Calculated properties

Ca3MoO6 (calcium molybdenum oxide) (R-3, No. 148) / r2SCAN / highest vibration at Γ, without the longitudinal shift: 778 cm⁻¹ / scattering efficiency of the strongest Raman line between 120 and 400 cm⁻¹: 53.6 10⁻⁹ per cm and steradian / share of the strongest Raman line between 120 and 400 cm⁻¹ in the spectrum's area: 7 % / scattering efficiency of all the Raman lines between 120 and 400 cm⁻¹, longitudinal ones aside: 182.4 10⁻⁹ per cm and steradian
Y-Rh compound Y3Rh (Pnma, No. 62) / r2SCAN / highest vibration at Γ, without the longitudinal shift: 178 cm⁻¹ / lowest optical vibration: 31 cm⁻¹ / frequency of Y in step with its own copies: 120.6 cm⁻¹